According to SevenNet-0 (machine-learned potential), a neutral missing selenium atom (V(Se)) (site 3 of 4) in RbTi₅Se₈ [C2/m] (28-atom cell, chemical potentials of the pure elements) has a formation energy of 2.77 eV.
At the DFT (PBEsol) level, a La₂ZnCrO₆(112̄0) slab [R3̄] (t_film = 8.3 Å) shows a computed band gap of 0.00 eV.
At the DFT (PBEsol) level, B₄P₂AsSb [Cm] shows a longitudinal speed of sound in a polycrystal of 8.211 km/s, a transverse speed of sound in a polycrystal of 5.244 km/s and an elastic Debye temperature of 721.4 K.
According to AM05, a neutral Sr vacancy in Sr3RuO6 [R-3] (40-atom cell) has a density of states within about 0.4 eV of the Fermi level of 0.479 states/eV per atom, a spin polarisation near the Fermi level of 55.71 %, a net spin moment of the cell of 5.999 μB and a largest spin moment on one atom of 1.005 μB.
At the mBEEF level, a neutral O interstitial in In2AlP2As [Cm] (36-atom cell, from the pure elements) (remark: doubtful: it includes the strain energy of another functional's geometry) shows a formation energy of -2.64 eV.
At the hybrid DFT (HSE06) level, CaPb₂SnTe₄ [P2/m] shows a volume of 33.6 Å³ per atom.
At the HISS level, a BaAu₂SnS₄(010) slab [I222] (t_film = 7.7 Å) shows a computed smallest direct gap of 3.291 eV.
According to DFT (PBEsol), the (110) surface of Co2PtNi2 [I4/mmm] (3.6 Å film) has a surface energy of 2.54 J/m².
At the WC level, a Pd₄Cu₅(110) slab [I4/mmm] (t_film = 11.3 Å) shows a density of states within about 0.2 eV of the Fermi level of 0.582 states/eV per atom.
According to PBE0, manganese replacing silver (Mn(Ag)) (6-fold site) in Ag₄TeO₄S [P2₁3] (1 out of 16) has a net spin moment of the cell of 4 μB and a largest spin moment on one atom of 4.472 μB.
According to HSEsol, a Hf₅Te₄(101) slab [I4/m] (t_film = 14.1 Å) has a work function of 3.73 eV.
According to v2-sregTM, a neutral V-on-Ti antisite in TiV2Sb [P42/mmc] (32-atom cell) has a density of states within about 0.4 eV of the Fermi level of 1.171 states/eV per atom.